Simulation summary

La$_4$SnPbGe$_4$ (P4/m) was studied in DFT (r2SCAN), where its formation energy from the elements equals -0.87 eV/atom. Ta$_2$Ir$_2$Au (P4/mbm) was studied in SevenNet-l3i5 (machine-learned potential), where its formation energy from the elements equals -0.44 eV/atom. Ba$_2$Ga$_2$Al$_2$Se$_5$S$_3$ (P1) was studied in PBEsol+D3 (remark: doubtful: it includes the strain energy of another functional's geometry), where its formation energy from the elements equals -1.26 eV/atom. Within DFT (PBEsol), Ga$_4$Al$_2$N$_3$P$_3$ (R3) is found to have a formation energy from the elements of -0.44 eV/atom. beta-Li3TaO4 (C2/c) was studied in DFT (r2SCAN), where its formation energy from the elements equals -2.76 eV/atom. V$_3$Te$_2$ (I4/mmm) was studied in rVV10, where its formation energy from the elements equals -0.13 eV/atom. Within rVV10, Sn$_2$ZnO$_3$ (Pmmn) is found to have a formation energy from the elements of -1.32 eV/atom. Within BLYP, Ru2BiO6 (P-31m) (remark: doubtful: it includes the strain energy of another functional's geometry) is found to have a formation energy from the elements of -1.08 eV/atom.